## nitronium nitrate (N2O5)
HSE06 results
computed minimum direct energy gap: 3.32 eV

## DyAsS in Pnma
PBE results
formation enthalpy: -1.6 eV per atom

## LaO6Ta2 in Cmmm
r2SCAN results
volume per atom: 14 Å³ per atom

## B2CIr2Y in I4/mmm, (114) surface plane
r2SCAN results
surface energy σ: 2.0 J m⁻²

## Br2CsF in P4/mmm
r²SCAN+rVV10, harmonic results
softest optical mode frequency at the Γ point (r2SCAN, negative for an unstable mode): -29 cm^-1
highest zone-centre mode frequency from r²SCAN, neglecting LO–TO splitting: 278 cm^-1
lowest phonon frequency at cell-doubling wave vectors from r2SCAN (negative values denote imaginary modes): -31 cm^-1
largest-magnitude imaginary frequency in the r2SCAN phonon spectrum (shown as negative, 0 if none): -31 cm^-1
ω_max (r2SCAN): 323 cm^-1

## Bi2Rh2Sr in I4/mmm
r²SCAN+rVV10 results
remark: the magnetic order is undecided
maximum local magnetic moment: 0.40 μB
saturation magnetization: 0.09 T
magnitude of the spin polarization at the Fermi level: 4 %
energy gain of the FM state over the most stable alternative spin configuration: 0.0 meV per magnetic atom

## Fe5O12Ti3 in P1
r²SCAN+U results
formation enthalpy: -2.3 eV per atom

## Cl2Zr in C2/m
r²SCAN+D4 results
crystal density: 3.69 g cm⁻³
N(E_F): 0.205 per eV per atom